Calculated properties

| formula | symmetry | method | volume [Å³/atom] |
|---|---|---|---|
| tetragonal Au2CoSn | P4mm | SevenNet-l3i5 (machine-learned potential) | 17 |